DFT results

DFT-PBEsol run on Cu4ZnAl (C2/m), +1.5% biaxial strain in the (100) plane, other dimensions held finished: lowest ω_opt(Γ) (< 0 if imaginary) = 115.6 cm⁻¹
DFT-PBEsol run on SrMg2P2 (I4/mmm) finished: lowest ω_opt(Γ) (< 0 if imaginary) = 56.81 cm⁻¹
EAM (force field) run on D019 WCo3 (P63/mmc), -1% uniaxial strain along [0001] finished: lowest ω_opt(Γ) (< 0 if imaginary) = -91.94 cm⁻¹
DFT-r2SCAN run on Li2CrOF5 (Cm) finished: lowest ω_opt(Γ) (< 0 if imaginary) = 107.5 cm⁻¹
DFT-r2SCAN run on TiMo2Si2C5 (R3m), -2% biaxial strain in the (0001) plane finished: lowest ω_opt(Γ) (< 0 if imaginary) = 42.85 cm⁻¹
r2SCAN+D3(BJ) run on Na2 O6 Os1 Sr1 (Fm3̄m) finished: lowest ω_opt(Γ) (< 0 if imaginary) = -154.3 cm⁻¹, birefringence Δn (ne − no) = 0.000
rVV10 run on Nb1 Pt1 S6 Sn1 (P3m1) finished: lowest ω_opt(Γ) (< 0 if imaginary) = 24.92 cm⁻¹
MACE-MPA-0 (machine-learned potential) run on Co3 Ga2 Ge1 (Cmmm) finished: lowest ω_opt(Γ) (< 0 if imaginary) = 104.1 cm⁻¹
HISS run on Fr4 Na4 Se1 Te3 (I4mm), +3% axial strain along [110] at fixed cross-section finished: lowest ω_opt(Γ) (< 0 if imaginary) = 25.26 cm⁻¹
DFT-HSE06 run on YMgRh2Ge2 (P-3m1) finished: lowest ω_opt(Γ) (< 0 if imaginary) = 119.5 cm⁻¹
DFT-r2SCAN run on Al2 Ru3 Si1 (P4/mmm), same cell size and shape as Co₃Al₂Si finished: lowest ω_opt(Γ) (< 0 if imaginary) = 155.3 cm⁻¹
DFT-PBEsol run on In1 Sb1 Te4 (C2/m) finished: lowest ω_opt(Γ) (< 0 if imaginary) = 38.48 cm⁻¹